Relaxed structures from a DFT study of interstitial H in amorphous In-Mg oxide (In:Mg = 5:1)

They can include metastable forms and reference structures, such as a clean host or a free molecule. Learned potentials proposed many of the starting structures, and made any amorphous part.

A periodic cell (HIn50Mg10O85, charge +1), relaxed in r2SCAN:
146
Lattice="12.3427 0 0 0 12.3427 0 0 0 12.3427" pbc="T T T"
In 5.11 3.249 0.117
O 12.235 9.536 0.126
In 1.664 10.681 0.092
In 5.293 0.179 0.296
Mg 1.88 1.61 0.319
O 1.71 6.298 0.349
O 8.391 4.035 0.391
Mg 11.231 0.702 0.478
H 6.429 7.107 0.634
O 3.821 1.583 0.731
In 4.691 9.318 0.729
O 7.389 7.027 0.754
O 0.767 0.038 0.942
O 3.547 4.377 0.903
O 6.241 10.815 0.939
O 9.229 0.497 1.012
O 9.209 9.197 1.027
In 8.282 11.03 0.953
In 10.417 4.335 1.071
Mg 1.538 4.406 1.323
O 2.63 9.412 1.522
O 4.489 7.072 1.899
O 12.279 7.476 1.943
In 7.507 5.251 2.005
O 6.027 3.912 2.142
In 2.178 7.415 2.101
In 11.373 9.373 2.069
O 9.456 5.913 2.215
O 1.754 2.563 2.328
Mg 8.601 7.831 2.294
O 11.903 4.506 2.535
O 5.566 0.814 2.656
O 11.474 1.479 2.774
In 3.531 1.542 2.925
In 4.233 4.89 2.855
O 10.746 11.194 2.871
O 2.173 5.466 2.993
O 4.942 9.762 3.081
In 9.553 0.68 3.156
O 8.066 11.125 3.204
In 0.418 12.172 3.153
O 8.693 2.571 3.325
O 2.545 12.124 3.293
In 11.201 6.37 3.388
O 7.153 7.056 3.503
O 10.092 8.343 3.539
O 0.63 9.98 3.525
In 2.858 10.127 3.597
In 6.516 2.494 3.794
In 0.308 2.926 3.838
In 6.089 11.469 3.769
In 5.047 7.786 3.881
O 4.375 3.106 4.095
O 2.719 8.051 4.133
In 9.545 10.213 4.471
O 4.481 5.892 4.703
O 0.196 6.894 4.942
In 9.413 3.613 5.029
O 7.316 4.094 5.016
In 2.192 6.029 4.99
O 9.617 0.01 5.244
O 0.455 0.608 5.236
O 6.736 0.837 5.156
O 9.983 5.724 5.169
In 8.171 6.781 5.283
O 1.644 3.879 5.386
In 0.528 9.058 5.402
O 11.383 3.192 5.557
O 5.32 10.824 5.68
O 3.659 1.13 5.761
O 8.429 8.889 5.796
O 2.257 10.309 5.786
In 3.505 3.173 6.14
O 5.206 8.239 6.061
O 10.998 10.066 6.057
In 2.066 0.047 6.525
In 11.316 12.167 6.573
In 8.216 0.727 6.703
In 11.462 6.394 6.684
In 5.274 0.259 6.818
In 4.935 6.271 6.807
In 6.729 9.62 6.815
O 7.177 6.056 6.908
O 2.821 6.212 6.928
O 8.854 2.846 6.954
In 6.939 3.819 7.113
In 3.732 9.604 7.066
In 0.411 3.31 7.18
O 4.875 4.2 7.333
O 0.298 8.168 7.274
O 6.421 1.739 7.737
In 9.88 9.14 7.703
O 7.221 11.498 7.721
O 2.251 2.644 7.88
O 9.922 7.037 7.909
O 3.604 11.719 7.928
O 0.574 11.88 7.896
O 9.911 0.459 8.031
O 0.116 5.204 8.045
O 7.938 8.964 8.533
O 5.303 9.698 8.509
Mg 7.498 7.018 8.577
In 1.814 6.47 8.701
O 2.78 8.511 8.668
In 9.774 2.537 8.799
O 5.501 6.599 8.882
O 11.91 2.401 9.038
In 0.7 9.366 8.974
O 11.022 10.068 9.131
O 6.978 3.899 9.274
Mg 5.043 4.682 9.485
In 6.883 10.589 9.74
Mg 0.406 0.16 9.795
In 4.692 8.232 9.837
In 6.443 1.8 9.861
O 9.906 4.342 9.852
O 3.036 5.191 9.928
In 10.512 6.423 9.875
Mg 9.641 12.151 9.921
In 2.546 2.978 9.955
O 0.354 7.376 9.955
In 3.445 11.811 10.013
O 8.594 1.512 10.229
O 4.588 2.832 10.315
O 8.336 6.649 10.268
O 1.536 10.74 10.294
O 5.59 12.211 10.324
O 2.094 1 10.577
In 11.781 3.598 10.819
In 7.768 4.829 10.929
O 8.676 10.695 10.988
O 11.23 12.129 11.036
O 6.341 8.99 11.105
Mg 10.833 10.079 11.113
O 10.395 8.085 11.174
O 5.666 5.116 11.502
In 8.328 8.368 11.513
O 3.788 8.023 11.635
O 1.292 3.337 11.737
O 11.325 5.46 11.81
In 3.643 5.98 11.903
O 3.748 11.071 12.018
O 6.608 1.813 12.102
In 12.331 7.348 12.084
Mg 8.631 2.022 12.226
O 10.703 2.565 12.303

A periodic cell (HIn50Mg10O85, charge +1), relaxed in HSE06:
146
Lattice="12.3427 0 0 0 12.3427 0 0 0 12.3427" pbc="T T T"
In 5.113 3.25 0.12
O 12.229 9.531 0.127
In 1.649 10.686 0.089
In 5.285 0.171 0.273
Mg 1.88 1.607 0.313
O 1.727 6.315 0.347
O 8.39 4.052 0.377
Mg 11.228 0.705 0.483
H 6.431 7.138 0.635
O 3.826 1.579 0.728
O 7.385 7.036 0.747
In 4.657 9.331 0.77
O 0.767 0.036 0.945
O 3.568 4.391 0.909
O 6.229 10.807 0.901
O 9.221 0.49 1.019
O 9.185 9.204 1.013
In 8.267 11.03 0.964
In 10.415 4.357 1.059
Mg 1.561 4.41 1.318
O 2.605 9.418 1.521
O 4.482 7.107 1.908
O 12.28 7.477 1.937
In 7.499 5.271 1.979
In 2.186 7.413 2.102
In 11.383 9.374 2.071
O 6.036 3.928 2.163
O 9.449 5.913 2.208
O 1.753 2.572 2.324
Mg 8.601 7.836 2.289
O 11.883 4.517 2.537
O 5.557 0.81 2.676
O 11.481 1.47 2.788
In 3.526 1.536 2.906
In 4.232 4.875 2.873
O 10.744 11.184 2.874
O 2.183 5.47 2.993
O 4.926 9.779 3.089
In 9.564 0.673 3.165
O 8.053 11.122 3.204
In 0.415 12.17 3.165
O 2.541 12.127 3.307
O 8.688 2.537 3.374
In 11.192 6.38 3.383
O 7.154 7.05 3.499
O 10.098 8.354 3.516
O 0.625 9.983 3.538
In 2.845 10.127 3.598
In 6.512 2.487 3.81
In 0.299 2.947 3.819
In 6.088 11.48 3.79
In 5.039 7.793 3.878
O 4.361 3.083 4.092
O 2.719 8.053 4.115
In 9.538 10.21 4.467
O 4.479 5.901 4.691
O 0.19 6.908 4.932
In 9.406 3.612 5.048
O 7.312 4.063 5.042
In 2.189 6.04 4.984
O 0.443 0.547 5.233
O 6.723 0.839 5.176
O 9.976 5.732 5.167
In 8.165 6.787 5.277
O 9.604 12.336 5.253
O 1.642 3.883 5.374
In 0.52 9.075 5.412
O 11.384 3.185 5.544
O 5.332 10.828 5.684
O 3.642 1.137 5.835
O 8.406 8.887 5.755
O 2.27 10.286 5.796
In 3.486 3.175 6.148
O 5.2 8.237 6.053
O 10.979 10.063 6.066
In 2.058 0.012 6.516
In 11.3 12.169 6.582
In 8.207 0.72 6.708
In 11.473 6.42 6.674
In 5.267 0.248 6.834
In 4.943 6.268 6.794
In 6.733 9.619 6.798
O 7.181 6.058 6.9
O 2.832 6.228 6.91
O 8.846 2.838 6.966
In 6.929 3.806 7.12
In 3.736 9.583 7.083
In 0.4 3.331 7.172
O 4.875 4.202 7.31
O 0.312 8.182 7.266
In 9.906 9.144 7.718
O 7.209 11.495 7.715
O 6.412 1.727 7.753
O 2.236 2.729 7.9
O 9.961 7.051 7.916
O 3.6 11.686 7.937
O 0.561 11.963 7.888
O 9.893 0.459 8.041
O 0.137 5.228 8
O 7.963 8.969 8.486
O 5.319 9.675 8.492
Mg 7.493 7.031 8.568
In 1.84 6.435 8.694
O 2.798 8.483 8.685
In 9.759 2.55 8.802
O 5.503 6.591 8.87
O 11.875 2.464 9.022
In 0.721 9.287 9.019
O 11.078 10.033 9.136
O 6.97 3.892 9.274
Mg 5.043 4.68 9.487
In 6.901 10.592 9.716
Mg 0.419 0.106 9.801
In 4.731 8.225 9.837
In 6.434 1.799 9.867
O 9.897 4.352 9.863
O 3.049 5.195 9.943
In 10.505 6.418 9.877
Mg 9.636 12.19 9.949
In 2.55 2.97 9.959
O 0.377 7.332 9.964
In 3.443 11.8 10.012
O 8.587 1.54 10.24
O 4.585 2.832 10.324
O 8.335 6.65 10.257
O 1.541 10.713 10.291
O 5.586 12.205 10.318
O 2.099 0.985 10.565
In 11.771 3.586 10.826
In 7.766 4.833 10.912
O 6.399 8.988 11.035
O 8.686 10.711 10.965
O 11.236 12.133 11.039
Mg 10.83 10.081 11.104
O 10.402 8.073 11.172
O 5.674 5.103 11.505
In 8.341 8.37 11.505
O 3.873 8.014 11.648
O 1.293 3.325 11.718
O 11.339 5.452 11.807
In 3.655 5.983 11.903
O 3.731 11.072 12.018
O 6.595 1.808 12.104
In 12.332 7.337 12.087
Mg 8.623 2.029 12.238
O 10.701 2.574 12.32

A periodic cell (In50Mg10O85), relaxed in r2SCAN:
145
Lattice="12.3427 0 0 0 12.3427 0 0 0 12.3427" pbc="T T T"
O 10.669 2.594 0.01
O 12.286 9.508 0.11
In 1.759 10.597 0.101
In 5.169 3.186 0.193
In 5.256 0.071 0.268
Mg 1.903 1.559 0.316
O 8.332 4.023 0.305
O 1.71 6.262 0.342
Mg 11.256 0.724 0.512
O 3.834 1.535 0.746
In 5.113 8.927 0.817
O 3.57 4.331 0.904
O 7.112 7.628 0.896
O 0.804 12.324 0.931
O 9.257 0.498 1.031
O 9.341 9.275 1.049
O 6.273 10.764 0.966
In 8.304 11.042 0.951
In 10.264 4.377 1.126
Mg 1.572 4.368 1.308
In 7.126 5.598 1.328
O 2.74 9.331 1.504
O 12.257 7.452 1.946
O 4.47 6.977 2
In 11.368 9.375 2.048
O 6.085 4.015 2.144
O 9.235 5.992 2.096
In 2.167 7.391 2.104
O 1.755 2.552 2.341
Mg 8.505 7.925 2.336
O 11.736 4.496 2.616
O 5.601 0.828 2.652
O 11.502 1.448 2.742
In 3.557 1.53 2.937
In 4.246 4.889 2.882
O 10.783 11.182 2.931
O 2.156 5.43 2.988
O 4.992 9.717 3.106
In 0.453 12.144 3.138
In 9.585 0.646 3.179
O 8.096 11.12 3.218
O 2.583 12.106 3.303
O 8.733 2.523 3.368
In 11.063 6.397 3.355
O 10.083 8.348 3.542
O 0.673 9.955 3.477
In 2.901 10.095 3.525
O 7.091 7.296 3.64
In 6.574 2.559 3.744
In 6.113 11.47 3.749
In 0.282 2.916 3.833
In 5.035 7.774 3.971
O 4.41 3.102 4.086
O 2.681 8.035 4.164
In 9.56 10.189 4.499
O 4.438 5.865 4.765
O 0.154 6.876 4.905
In 9.425 3.619 5.028
O 7.335 4.119 5.05
In 2.156 6.011 4.989
O 6.742 0.88 5.149
O 0.454 0.585 5.208
O 9.951 5.726 5.175
In 8.102 6.718 5.289
O 9.625 12.326 5.273
O 1.637 3.861 5.379
In 0.571 9.025 5.36
O 11.383 3.15 5.586
O 3.649 1.145 5.745
O 5.348 10.827 5.659
O 2.272 10.305 5.766
O 8.468 8.887 5.856
In 3.507 3.186 6.129
O 5.157 8.237 6.13
O 11.048 10.044 6.06
In 2.065 0.03 6.484
In 11.326 12.147 6.572
In 8.217 0.729 6.694
In 11.459 6.413 6.669
In 5.277 0.266 6.778
In 6.724 9.611 6.806
O 2.789 6.175 6.942
In 4.902 6.266 6.856
O 8.856 2.836 6.96
O 7.147 6.059 6.972
In 6.925 3.798 7.095
In 3.709 9.606 7.083
In 0.428 3.319 7.192
O 0.365 8.146 7.261
O 4.862 4.19 7.351
O 6.404 1.728 7.745
In 9.851 9.148 7.696
O 7.242 11.492 7.7
O 2.275 2.689 7.899
O 9.948 7.05 7.922
O 3.598 11.731 7.896
O 0.58 11.934 7.894
O 9.92 0.447 8.046
O 0.106 5.211 8.031
O 7.918 8.962 8.543
O 5.284 9.718 8.496
Mg 7.436 7.044 8.64
In 1.8 6.463 8.711
O 2.778 8.499 8.707
In 9.832 2.51 8.766
O 5.457 6.595 8.945
In 0.679 9.343 8.98
O 11.939 2.427 9.082
O 11.014 10.05 9.136
O 6.909 3.887 9.234
Mg 5.029 4.673 9.463
In 6.9 10.609 9.71
Mg 0.415 0.142 9.815
O 9.914 4.352 9.789
In 6.426 1.789 9.871
In 10.514 6.463 9.881
In 4.671 8.281 9.864
In 2.553 2.977 9.982
O 3.05 5.182 9.952
O 0.337 7.354 9.972
In 3.435 11.791 9.978
Mg 9.636 12.176 9.95
O 8.6 1.57 10.227
O 8.32 6.639 10.312
O 1.514 10.729 10.279
O 5.59 12.218 10.279
O 4.608 2.894 10.387
O 2.107 1.001 10.565
In 7.934 4.703 10.759
In 11.762 3.597 10.882
O 6.345 9.046 11.028
O 8.673 10.728 10.995
Mg 10.826 10.078 11.141
O 11.227 12.15 11.053
O 10.366 8.095 11.198
In 8.288 8.36 11.591
O 5.868 5.117 11.741
O 3.905 7.94 11.706
O 1.29 3.31 11.767
O 11.267 5.454 11.823
In 3.667 5.926 11.923
O 3.759 11.047 11.922
O 6.609 1.715 12.117
In 12.312 7.322 12.11
Mg 8.62 1.999 12.247

A periodic cell (In50Mg10O85), relaxed in HSE06:
145
Lattice="12.3427 0 0 0 12.3427 0 0 0 12.3427" pbc="T T T"
O 10.679 2.597 0.018
O 12.274 9.501 0.107
In 1.743 10.598 0.095
In 5.243 0.057 0.249
In 5.171 3.184 0.191
Mg 1.905 1.549 0.298
O 8.351 4.025 0.283
O 1.722 6.276 0.341
Mg 11.253 0.719 0.509
O 3.84 1.536 0.745
In 5.167 8.874 0.842
O 3.596 4.351 0.902
O 7.119 7.599 0.896
O 6.267 10.748 0.926
O 0.802 12.322 0.929
O 9.251 0.492 1.035
O 9.318 9.274 1.045
In 8.294 11.041 0.964
In 10.275 4.394 1.107
Mg 1.613 4.367 1.296
In 7.145 5.566 1.308
O 2.711 9.335 1.495
O 12.247 7.452 1.938
O 4.481 7.005 2.022
In 11.363 9.371 2.043
O 9.229 5.986 2.085
In 2.177 7.396 2.099
O 6.089 4.019 2.156
O 1.75 2.565 2.336
Mg 8.498 7.913 2.34
O 11.698 4.505 2.632
O 5.587 0.822 2.682
O 11.507 1.44 2.759
In 3.547 1.532 2.918
In 4.261 4.897 2.889
O 10.776 11.174 2.923
O 2.175 5.442 2.98
O 4.985 9.732 3.115
In 0.449 12.141 3.144
In 9.594 0.644 3.184
O 8.086 11.123 3.222
O 2.578 12.113 3.312
O 8.721 2.493 3.414
In 11.056 6.407 3.356
O 10.078 8.353 3.533
O 0.664 9.961 3.484
In 2.892 10.097 3.499
O 7.1 7.339 3.679
In 6.563 2.544 3.763
In 0.27 2.938 3.813
In 6.114 11.477 3.775
In 5.04 7.793 3.983
O 4.39 3.095 4.078
O 2.678 8.044 4.146
In 9.562 10.194 4.496
O 4.442 5.884 4.753
O 0.152 6.893 4.899
In 9.412 3.623 5.044
In 2.159 6.026 4.977
O 7.321 4.074 5.072
O 0.446 0.534 5.206
O 6.732 0.875 5.175
O 9.941 5.739 5.179
In 8.124 6.776 5.314
O 9.618 12.315 5.28
O 1.633 3.872 5.366
In 0.576 9.043 5.363
O 11.382 3.155 5.572
O 5.369 10.834 5.675
O 3.634 1.155 5.808
O 2.289 10.287 5.775
O 8.471 8.918 5.863
In 3.486 3.191 6.127
O 5.156 8.244 6.141
O 11.043 10.045 6.065
In 2.059 0 6.472
In 11.318 12.146 6.577
In 8.212 0.719 6.702
In 11.474 6.444 6.661
In 5.269 0.264 6.792
In 4.912 6.264 6.84
In 6.724 9.622 6.818
O 2.802 6.192 6.921
O 8.851 2.827 6.971
O 7.154 6.065 6.961
In 6.917 3.783 7.1
In 3.709 9.59 7.105
In 0.416 3.342 7.178
O 4.861 4.192 7.325
O 0.389 8.162 7.251
In 9.852 9.16 7.704
O 7.246 11.49 7.719
O 6.394 1.717 7.761
O 2.258 2.768 7.909
O 9.983 7.072 7.923
O 3.594 11.707 7.901
O 0.573 12.005 7.884
O 0.124 5.236 7.989
O 9.912 0.452 8.051
O 7.923 8.959 8.526
O 5.288 9.706 8.508
Mg 7.423 7.049 8.638
In 1.818 6.443 8.693
O 2.793 8.472 8.725
In 9.82 2.518 8.769
O 5.454 6.584 8.933
In 0.683 9.282 9.012
O 11.911 2.489 9.064
O 11.042 10.022 9.135
O 6.899 3.879 9.232
Mg 5.02 4.66 9.437
In 6.906 10.604 9.715
Mg 0.417 0.095 9.814
O 9.904 4.361 9.795
In 6.418 1.781 9.877
In 10.504 6.46 9.878
In 4.694 8.264 9.867
In 2.552 2.969 9.976
O 3.057 5.188 9.952
O 0.348 7.32 9.973
In 3.422 11.79 9.97
Mg 9.627 12.199 9.964
O 8.594 1.587 10.231
O 8.318 6.636 10.304
O 1.509 10.703 10.268
O 5.588 12.211 10.28
O 4.601 2.894 10.387
O 2.096 0.996 10.542
In 7.926 4.703 10.743
In 11.761 3.588 10.884
O 6.381 9.025 11.009
O 8.675 10.739 10.985
O 11.226 12.149 11.048
Mg 10.816 10.075 11.129
O 10.365 8.08 11.197
In 8.297 8.347 11.597
O 1.299 3.306 11.747
O 3.973 7.918 11.719
O 5.889 5.099 11.753
O 11.282 5.445 11.817
In 3.663 5.92 11.905
O 3.718 11.09 11.91
O 6.597 1.709 12.117
In 12.312 7.314 12.11
Mg 8.617 1.998 12.249

A periodic cell (HIn50Mg10O85, charge +1), relaxed in r2SCAN:
146
Lattice="12.3427 0 0 0 12.3427 0 0 0 12.3427" pbc="T T T"
In 5.106 3.247 0.114
O 12.223 9.517 0.118
In 1.663 10.651 0.092
In 5.297 0.206 0.281
Mg 1.884 1.601 0.317
O 8.399 4.033 0.337
O 1.691 6.314 0.346
Mg 11.244 0.707 0.487
In 4.769 9.378 0.641
O 3.819 1.589 0.733
O 0.782 0.019 0.939
O 3.551 4.388 0.911
O 7.264 7.218 0.913
In 8.301 11.045 0.918
O 9.25 0.506 1.021
O 6.261 10.876 0.965
In 10.402 4.328 1.106
O 9.257 9.235 1.066
Mg 1.545 4.405 1.334
H 5.584 7.026 1.452
O 2.681 9.364 1.486
In 7.441 5.352 1.764
O 4.72 6.94 1.938
O 12.211 7.458 1.932
O 6.059 3.927 2.133
In 2.032 7.45 2.105
In 11.318 9.368 2.057
O 1.775 2.567 2.341
O 9.412 5.865 2.261
Mg 8.537 7.87 2.345
O 11.917 4.514 2.548
O 5.577 0.823 2.644
O 11.498 1.458 2.759
In 3.542 1.521 2.935
In 4.254 4.843 2.886
O 10.779 11.184 2.924
O 2.216 5.508 2.963
O 4.972 9.731 3.039
In 0.433 12.139 3.15
In 9.575 0.659 3.167
O 8.093 11.12 3.196
O 8.725 2.545 3.336
O 2.559 12.093 3.267
In 11.153 6.365 3.409
O 0.665 9.918 3.486
O 7.139 7.176 3.633
O 10.079 8.334 3.573
In 2.895 10.103 3.573
In 6.111 11.459 3.728
In 6.558 2.5 3.764
In 0.305 2.913 3.83
In 5.09 7.809 3.968
O 4.399 3.083 4.101
O 2.809 8.022 4.051
In 9.536 10.205 4.497
O 4.482 5.885 4.716
O 0.208 6.915 4.922
In 9.412 3.61 5.03
O 7.318 4.076 5.028
In 2.204 6.035 4.977
O 6.743 0.832 5.137
O 0.456 0.561 5.232
O 9.998 5.715 5.208
In 8.187 6.778 5.332
O 9.616 12.338 5.26
O 1.651 3.89 5.368
In 0.5 9.082 5.403
O 11.384 3.15 5.55
O 5.335 10.807 5.639
O 3.637 1.108 5.726
O 2.267 10.276 5.771
O 8.443 8.907 5.859
In 3.497 3.149 6.129
O 5.169 8.24 6.125
O 11.001 10.061 6.076
In 2.058 0.024 6.527
In 11.311 12.16 6.583
In 8.209 0.719 6.701
In 11.476 6.424 6.689
In 5.268 0.245 6.766
In 4.92 6.251 6.824
In 6.704 9.624 6.832
O 7.157 6.041 6.935
O 2.807 6.256 6.919
O 8.851 2.83 6.952
In 6.918 3.794 7.09
In 3.697 9.582 7.109
In 0.408 3.315 7.165
O 4.848 4.183 7.333
O 0.332 8.169 7.277
O 6.395 1.72 7.716
In 9.83 9.15 7.72
O 7.219 11.493 7.725
O 2.236 2.605 7.856
O 9.92 7.048 7.908
O 3.601 11.715 7.909
O 0.568 11.844 7.908
O 9.912 0.452 8.041
O 0.124 5.204 8.021
O 5.273 9.712 8.539
Mg 7.444 7.019 8.598
O 7.891 8.953 8.556
In 1.788 6.483 8.691
O 2.761 8.503 8.724
In 9.786 2.533 8.783
O 5.464 6.588 8.903
O 11.915 2.422 9.042
In 0.661 9.37 8.991
O 6.941 3.867 9.233
O 10.985 10.046 9.158
Mg 5.025 4.656 9.476
Mg 0.405 0.126 9.814
In 6.429 1.784 9.842
O 9.885 4.348 9.832
In 6.898 10.585 9.752
In 2.523 2.954 9.935
O 3.004 5.17 9.903
In 10.458 6.438 9.882
In 4.681 8.231 9.863
Mg 9.64 12.166 9.938
O 0.302 7.368 9.951
In 3.451 11.805 9.999
O 8.592 1.534 10.222
O 4.565 2.812 10.306
O 8.28 6.628 10.279
O 1.546 10.726 10.299
O 5.585 12.21 10.325
O 2.089 0.983 10.574
In 11.771 3.605 10.83
In 7.783 4.761 10.855
O 8.662 10.739 11.007
O 11.227 12.119 11.05
O 6.301 9.05 11.137
Mg 10.744 10.046 11.142
O 10.311 8.057 11.221
O 5.672 5.079 11.489
O 1.295 3.333 11.737
O 3.834 7.97 11.689
In 8.216 8.238 11.663
O 11.295 5.446 11.818
In 3.602 5.932 11.855
O 3.75 11.08 12.012
O 6.613 1.822 12.085
In 12.279 7.335 12.072
Mg 8.639 2.017 12.222
O 10.707 2.57 12.317

A periodic cell (HIn50Mg10O85, charge +1), relaxed in HSE06:
146
Lattice="12.3427 0 0 0 12.3427 0 0 0 12.3427" pbc="T T T"
In 5.106 3.248 0.111
O 12.21 9.509 0.115
In 1.645 10.65 0.086
In 5.288 0.205 0.256
Mg 1.882 1.597 0.305
O 8.417 4.034 0.309
O 1.702 6.331 0.349
Mg 11.243 0.701 0.482
O 3.822 1.587 0.726
In 4.745 9.399 0.652
O 0.782 0.014 0.936
O 3.572 4.401 0.915
O 7.279 7.189 0.92
O 6.251 10.882 0.933
In 8.289 11.046 0.917
O 9.248 0.499 1.024
In 10.417 4.34 1.091
O 9.228 9.235 1.059
Mg 1.571 4.41 1.337
H 5.602 7.027 1.481
O 2.665 9.365 1.475
In 7.457 5.322 1.724
O 12.203 7.462 1.927
O 4.743 6.943 1.963
In 11.306 9.366 2.048
O 6.07 3.933 2.148
In 2.02 7.454 2.109
O 1.77 2.574 2.332
O 9.408 5.837 2.268
Mg 8.52 7.867 2.354
O 11.911 4.527 2.546
O 5.564 0.822 2.667
O 11.505 1.45 2.779
In 3.535 1.523 2.913
In 4.268 4.851 2.896
O 10.776 11.175 2.92
O 2.232 5.518 2.962
O 4.955 9.752 3.04
In 9.583 0.653 3.172
O 8.085 11.121 3.196
In 0.429 12.136 3.158
O 2.553 12.103 3.282
O 8.718 2.514 3.382
In 11.142 6.372 3.407
O 0.661 9.922 3.49
O 10.074 8.341 3.555
In 2.883 10.108 3.561
O 7.141 7.234 3.67
In 6.113 11.469 3.744
In 6.549 2.492 3.782
In 0.298 2.934 3.811
In 5.089 7.827 3.972
O 2.807 8.03 4.03
O 4.38 3.074 4.092
In 9.533 10.206 4.494
O 4.481 5.903 4.711
O 0.205 6.928 4.911
In 9.404 3.613 5.046
O 7.312 4.046 5.049
In 2.207 6.046 4.971
O 0.446 0.504 5.234
O 6.734 0.835 5.157
O 9.99 5.73 5.211
In 8.192 6.806 5.345
O 9.607 12.322 5.267
O 1.651 3.895 5.354
In 0.5 9.1 5.404
O 11.386 3.16 5.535
O 5.362 10.815 5.643
O 3.623 1.117 5.793
O 2.285 10.254 5.777
O 8.448 8.926 5.865
In 3.48 3.154 6.131
O 5.164 8.247 6.133
O 10.996 10.057 6.077
In 2.053 12.329 6.514
In 11.302 12.155 6.592
In 8.203 0.709 6.705
In 11.489 6.455 6.68
In 5.262 0.237 6.777
In 4.927 6.251 6.813
In 6.704 9.629 6.836
O 7.162 6.046 6.929
O 2.817 6.27 6.903
O 8.842 2.821 6.957
In 6.907 3.781 7.094
In 3.695 9.559 7.133
In 0.4 3.341 7.153
O 4.847 4.187 7.309
O 0.354 8.184 7.265
O 6.386 1.707 7.729
In 9.832 9.157 7.724
O 7.217 11.489 7.735
O 2.222 2.689 7.871
O 9.955 7.066 7.912
O 3.596 11.683 7.913
O 0.563 11.901 7.901
O 9.901 0.455 8.045
O 0.145 5.232 7.978
O 7.898 8.953 8.539
O 5.279 9.698 8.547
Mg 7.433 7.026 8.595
In 1.812 6.458 8.684
O 2.776 8.475 8.744
In 9.774 2.546 8.779
O 5.463 6.582 8.894
O 11.882 2.486 9.018
In 0.668 9.304 9.023
O 6.93 3.859 9.227
O 11.016 10.009 9.156
Mg 5.024 4.654 9.477
Mg 0.417 0.071 9.816
In 6.419 1.782 9.843
O 9.877 4.36 9.834
In 6.909 10.583 9.751
In 2.528 2.943 9.933
O 3.014 5.179 9.917
In 10.448 6.439 9.88
In 4.711 8.22 9.87
O 0.314 7.334 9.955
In 3.446 11.791 9.993
Mg 9.635 12.203 9.955
O 8.588 1.562 10.224
O 4.561 2.813 10.31
O 8.274 6.623 10.271
O 1.547 10.695 10.294
O 5.578 12.206 10.322
O 2.092 0.967 10.556
In 11.766 3.595 10.829
In 7.787 4.753 10.83
O 8.664 10.772 10.996
O 11.231 12.119 11.044
O 6.339 9.044 11.118
Mg 10.727 10.041 11.127
O 10.305 8.042 11.225
O 5.684 5.063 11.489
O 1.298 3.321 11.709
O 3.899 7.955 11.704
In 8.213 8.211 11.674
O 11.31 5.438 11.812
In 3.607 5.932 11.857
O 3.734 11.08 12.005
O 6.602 1.821 12.082
In 12.277 7.326 12.071
Mg 8.636 2.016 12.225
O 10.718 2.573 12.326
